{"compound": "SnGeSi4", "space_group": "P3m1", "method": "GFN1-xTB (tight binding)", "elastic constant C44 [GPa]": 27.50, "Poisson's ratio (Hill average)": 0.309, "Vickers hardness (empirical estimate) [GPa]": 4.780, "longitudinal speed of sound in a polycrystal [km/s]": 5.699, "transverse speed of sound in a polycrystal [km/s]": 2.998, "elastic Debye temperature [K]": 346.7}
{"compound": "YLuO3", "space_group": "P3m1", "system": "+2% biaxial strain in the (11-20) plane", "method": "HSE06@PBE", "calculated smallest direct gap [eV]": 5.729}